{"formula": "Ta3Ni2Ga", "sg": "C2/m", "xc": "r2SCAN", "energy of formation [eV per atom]": -0.3}
{"formula": "KCaFeRu3P4", "sg": "Pmm2", "case": "double counting: fixed, bands: r2scan, kelvin: 600", "xc": "r²SCAN+DMFT at 600 K with a fixed double counting", "magnetic ions' share of the states at the poorer edge of the gap by DMFT, taken as 0 if there is no gap or a wide band sets it [%]": 0.00}
{"formula": "Y2MgC2", "sg": "I4/mmm", "xc": "r2SCAN", "energy of formation [eV per atom]": -0.2}
{"formula": "In2Ge2Te5", "sg": "R-3m", "xc": "r²SCAN+rVV10", "net moment [μB per atom]": 0.0}
{"formula": "MnCr2VTe6", "sg": "R-3", "xc": "r2SCAN", "largest atomic moment [μB]": 4.15, "magnetisation [T]": 0.54, "size of the spin polarisation at Fermi level [%]": 84, "lead of parallel spins over the best other order [meV per magnetic atom]": 38}
{"formula": "CoNi2Zn2P2S2", "sg": "Amm2", "xc": "r²SCAN+rVV10", "density [g/cm³]": 5.26, "energy above competing phases [meV/atom]": 169, "cohesive energy [eV/atom]": 4.05, "states at Fermi level [per eV per atom]": 0.25}
{"formula": "KPd2Cu3", "sg": "P6/mmm", "xc": "r2SCAN", "centre of the filled Cu d states [eV]": -2.25}
{"formula": "(001) MnFeAl surface", "sg": "I4mm", "xc": "r2SCAN", "surface energy [J/m²]": 1.6}
{"formula": "SrNb2O5", "sg": "I-4m2", "xc": "r2SCAN", "density [g/cm³]": 5.89, "energy above competing phases [meV/atom]": 44, "cohesive energy [eV/atom]": 6.59, "states at Fermi level [per eV per atom]": 0.16}
{"formula": "Mn2O3(OH)", "sg": "Pm", "xc": "r²SCAN+U", "bulk modulus [GPa]": 139}
{"formula": "NaAgSn2F10·2H2O", "sg": "P1", "xc": "r2SCAN", "shear modulus [GPa]": 11, "Young's modulus [GPa]": 29}
{"formula": "Mn2WO4", "sg": "Fd-3m", "xc": "r²SCAN+U", "energy of formation [eV per atom]": -1.8}
{"formula": "CoThCl6", "sg": "P21/c", "xc": "r²SCAN+U+rVV10", "volume [Å³ per atom]": 26}
{"formula": "BeSi2O5", "sg": "C2/m", "xc": "r²SCAN+rVV10", "energy of formation [eV per atom]": -3.0}
{"formula": "Ni3IrO5", "sg": "P21/c", "xc": "r²SCAN+U", "volume [Å³ per atom]": 10}
{"formula": "FeWBr3Cl3", "sg": "Pmma", "xc": "r²SCAN+U+rVV10", "energy of formation [eV per atom]": -0.8}
{"formula": "AlSi3N5", "sg": "P21/m", "xc": "r2SCAN", "volume [Å³ per atom]": 11}
{"formula": "Ga5AlAs6", "sg": "P63cm", "xc": "HSE06", "calculated band gap [eV]": 1.5}
{"formula": "YCu5O4", "sg": "P2/c", "xc": "r2SCAN", "volume [Å³ per atom]": 14}
{"formula": "CuSc2TaN4", "sg": "Fmm2", "xc": "r2SCAN", "density [g/cm³]": 7.37, "energy above competing phases [meV/atom]": 119, "cohesive energy [eV/atom]": 6.28, "states at Fermi level [per eV per atom]": 0.13}
{"formula": "Au2RuMoO6", "sg": "Pc", "xc": "r2SCAN", "volume [Å³ per atom]": 13}
{"formula": "Al2MoO5", "sg": "P21/c", "xc": "r2SCAN", "density [g/cm³]": 5.07, "energy above competing phases [meV/atom]": 37, "cohesive energy [eV/atom]": 6.20, "states at Fermi level [per eV per atom]": 0.05}
{"formula": "Ag2IrWO6", "sg": "P-1", "xc": "r2SCAN", "remark": "the magnetic order is undecided", "net moment [μB per atom]": 0.0}
{"formula": "Al2HfN3", "sg": "P3m1", "xc": "r2SCAN", "energy of formation [eV per atom]": -1.7}